Computed values

formula & symmetry & case & method & result \\
\hline
bcc Ta & - & -1.5% biaxial strain in the (001) plane & r2SCAN & in-plane ρλ product 4.216 10⁻¹⁶ Ω m²; bulk resistivity × MFP, c direction 4.494 10⁻¹⁶ Ω m²; total energy per atom referenced to zero strain 6.096 meV/atom; avg. in-plane stress (+ = tension) -3.786 GPa \\
hcp Mg & P63/mmc & at 8 GPa & PBE & in-plane ρλ product 9.937 10⁻¹⁶ Ω m²; bulk resistivity × MFP, c direction 9.056 10⁻¹⁶ Ω m² \\
CY$_{2}$ electride & No. 166 & - & LDA & in-plane ρλ product 14.06 10⁻¹⁶ Ω m²; bulk resistivity × MFP, c direction 26.85 10⁻¹⁶ Ω m² \\
AgGaRuTi & No. 119 & - & r2SCAN & in-plane ρλ product 9.491 10⁻¹⁶ Ω m²; bulk resistivity × MFP, c direction 16.52 10⁻¹⁶ Ω m² \\
AlB2-type B$_{2}$Sc & - & - & r2SCAN & in-plane ρλ product 9.935 10⁻¹⁶ Ω m²; bulk resistivity × MFP, c direction 12.13 10⁻¹⁶ Ω m² \\
Ru2Pt & P-3m1 & - & rev-vdW-DF2 & in-plane ρλ product 3.897 10⁻¹⁶ Ω m²; bulk resistivity × MFP, c direction 8.170 10⁻¹⁶ Ω m² \\
MoRu & No. 164 & on the lattice of RuIr & r2SCAN & in-plane ρλ product 5.125 10⁻¹⁶ Ω m²; bulk resistivity × MFP, c direction 9.594 10⁻¹⁶ Ω m² \\
CdTi$_{2}$ & No. 139 & -0.8% biaxial strain in the (001) plane & r2SCAN & in-plane ρλ product 14.78 10⁻¹⁶ Ω m²; bulk resistivity × MFP, c direction 30.02 10⁻¹⁶ Ω m²; total energy per atom referenced to zero strain 1.468 meV/atom; avg. in-plane stress (+ = tension) -1.602 GPa \\
cubic H$_{2}$Ti & - & +1% biaxial strain in the (001) plane & PBEsol & in-plane ρλ product 12.00 10⁻¹⁶ Ω m²; bulk resistivity × MFP, c direction 12.73 10⁻¹⁶ Ω m²; total energy per atom referenced to zero strain -0.850 meV/atom; avg. in-plane stress (+ = tension) -1.183 GPa \\
CHfN$_{2}$Zr$_{2}$ & No. 164 & - & r2SCAN & in-plane ρλ product 9.384 10⁻¹⁶ Ω m²; bulk resistivity × MFP, c direction 12.93 10⁻¹⁶ Ω m²; Voigt-Reuss-Hill Poisson ratio ν$_{VRH}$ 0.218; aggregate compressional wave velocity V$_{P}$ 7.275 km s⁻¹; polycrystalline transverse sound velocity 4.370 km s⁻¹; θ$_{D}$ from elastic constants 623.7 K \\
TaWSi & P3m1 & on the lattice of TaNbSi & PBEsol & in-plane ρλ product 10.46 10⁻¹⁶ Ω m²; bulk resistivity × MFP, c direction 9.276 10⁻¹⁶ Ω m² \\
CNTi$_{2}$ & No. 160 & on the lattice of Hf2CN & PBEsol & in-plane ρλ product 14.30 10⁻¹⁶ Ω m²; bulk resistivity × MFP, c direction 14.12 10⁻¹⁶ Ω m² \\